First-principles data

DFT (r2SCAN) run on Re (P6_3/mmc, hexagonal), vacancy-assisted Pd migration, substitutional on the Re site, paired with V_Re finished: Bader charge of Pd in the lowest-energy configuration = -0.52 e, magnetic moment of Pd in the lowest-energy state = 0 μB, relaxation volume Ω_rel of the lowest-energy state = -5.2 Å3, shortest Pd–Re interatomic distance in the most stable configuration = 2.72 Å